First-principles data

* In2GeI8 (space group C2/m): HSE06 calculated bandgap 2.3 eV
* LiNbO3-type ZnSnO$_{3}$ (space group R3c): an optimally tuned hybrid with spin-orbit coupling calculated bandgap 3.7 eV [observed: band gap 3.4 eV]
* Ca$_{3}$Si$_{2}$Se$_{6}$ (space group C2/m): r2SCAN calculated bandgap 2.8 eV
* Zn$_{3}$TeO$_{6}$ (space group R$\bar{3}$): HSE06 calculated bandgap 3.3 eV